Calculated properties

compound  space group  theory  remark  E_form [eV per atom]  lab value
Cr₂CuSe₂O₁₀  C2/m  PBE+U  -  -1.33  -
ordered PtGe₀.₂₅Si₀.₇₅  Pmc2₁  GGA-PBE  -  -0.61  -
ordered Ta₀.₅Nb₀.₅S₁.₅Se₀.₅  P3m1  vdW-DF  doubtful: it includes the strain energy of another functional's geometry  -1.18  -
ZnGeN₂  P2₁/c  revPBE  doubtful: it includes the strain energy of another functional's geometry  0.04  -
antifluorite Na₂S  -  GGA-PBE  doubtful: it includes the strain energy of another functional's geometry  -1.07  formation enthalpy = -372 kJ/mol (cubic, 298 K)
ordered W₀.₇₅Mo₀.₂₅O₃  P4  AM05  doubtful: it includes the strain energy of another functional's geometry  -2.17  -
NaCrWS4  P2/m  GGA-PBEsol  doubtful: it includes the strain energy of another functional's geometry  -0.73  -
cubic double perovskite ReZnBa₂O₆  -  SevenNet-l3i5 (machine-learned potential)  -  -2.13  -